## Ge5Si [R3]
PBE results
computed gap between filled and empty levels: 0.000 eV